r2SCAN on r2SCAN+rVV10 geometries gives a surface Ti atom (bonded to 5 O, and to Cl of the adsorbate; 1.0 Å below the adsorbate-free surface's top heavy atom) beside reacted SiMe3Cl (split into C3H9Si (on O) and Cl (on Ti)) on clean rutile TiO₂(110) (surface coverage 0.87 nm⁻²) (remark: other products may be lower) a ground-state QTAIM charge of Ti of 2.27 e.
r2SCAN gives the Zr_Si–Oᵢ center in low quartz (SiO₂) (net spin moment: 0 μB for charge 0, 1 μB for charge -1) (remark: a lower electronic state was found; such barriers missed their lab check, and real ones can be far lower) an E_b,p (classical, CC diagram, q = -1 before capture) of 0.09 eV.